Calculated properties

According to r2SCAN on HSE06 geometries, a pair made of a vacant Al site and N incorporated on the O sublattice in θ-Al2O3 (C2/m) (charge -1, spin 1/2, on the Al site with 4 O at a mean 1.77 Å and the O site with 3 Al at a mean 1.79 Å, about C1 symmetry, nucleus: Al with 3 O at 1.74 to 1.78 Å and 1 N at 1.89 Å, 1.89 Å from the atom with the most spin) (remark: this charge is never the stable one; the isotropic part lacks core polarization) has a ²⁷Al Fermi contact coupling A_iso of -17.7 MHz and a b(²⁷Al) = (A_∥ − A_iso)/2 of 2.20 MHz.
According to HSE, a pair made of a vacant Al site and Hf incorporated on the Al sublattice in w-AlN (charge +1, spin 3/2, about Cs symmetry, nucleus: Al with 4 N at 1.85 to 1.89 Å, 3.82 Å from the atom with the most spin, mean of 2 alike) (remark: the ground state is unsure; the isotropic part lacks core polarization) has a ²⁷Al Fermi contact coupling A_iso of -8.67 MHz and a b(²⁷Al) = (A_∥ − A_iso)/2 of 0.49 MHz.